SrPtSn2 (space group #63) | r²SCAN | mean Sr Bader volume 20.3 Å^3 | mean Pt Bader volume 28.4 Å^3 | mean Sn Bader volume 28.2 Å^3